formula, case, functional, remark, ¹⁷O quadrupole coupling constant (C_Q) [MHz], electric field gradient asymmetry parameter
InGaZnO4 with an amorphous structure, "O atom (neighbours Ga at 1.90 Å (which has 5 O), Zn at 2.03 Å (5 O), In at 2.08 Å (4 O); 2.6 Å from the defect) at an O vacancy holding one H (charge +1; as H on metal; the missing O was bonded to 2 In, 1 Ga and 1 Zn; nearest metals In at 2.0 Å, Zn at 2.1 Å, Ga at 2.2 Å, In at 2.8 Å and Zn at 3.2 Å)", HSE06 on r2SCAN geometries, such values missed their lab check; a learned potential made the glass, 4.78, 0.63